{"formula": "ordered PbTe0.25Se0.75", "sg": "Pm-3m", "xc": "PET-MAD-S 1.6 (machine-learned potential)", "cell volume per atom [A^3/atom]": 31.1}